Computed values

| Formula | Space group | System | Theory | Mean outward shift of the defect site's first shell of neighbours [Å] | Largest shift of a host atom [Å] |
|---|---|---|---|---|---|
| NiNbO₄ | I4₁md | neutral vacancy on the niobium sublattice, supercell size: 36 atoms | r2SCAN meta-GGA | 0.087 | 0.252 |
| Ba4SrGaAl5 | P-6m2 | neutral Ba vacancy (14-fold site), 33-atom cell | r2SCAN meta-GGA | -0.118 | 0.648 |
| TaV₂Ru | F-43m | neutral vacancy on the tantalum sublattice, supercell size: 32 atoms | r2SCAN meta-GGA | -0.088 | 0.196 |
| ordered Ba₀.₅Sr₀.₂₅Ca₀.₂₅ | F-43m | neutral antisite barium on the strontium sublattice, supercell size: 32 atoms | r2SCAN meta-GGA | 0.029 | 0.035 |